Compound  Space group  Case  Method  Magnetic ions' share of the states at the poorer edge of the gap by DMFT, taken as 0 if there is no gap or a wide band sets it [%]
PdMn$_{2}$  Immm  double counting: fixed, kelvin: 1000  r²SCAN+DMFT at 1000 K with a fixed double counting  0.00
GaFeRh$_{2}$  I4/mmm  double counting: fixed, kelvin: 600  r²SCAN+DMFT at 600 K with a fixed double counting  0.00